{"compound": "CaMgSnS4", "space_group": "Pnma", "system": "(120) surface", "method": "r2SCAN+rVV10", "surface energy [J/m2]": 0.6}
{"compound": "Hg3Te2S", "space_group": "P-4m2, No. 115", "method": "r2SCAN+rVV10", "volume [Å³/atom]": 31}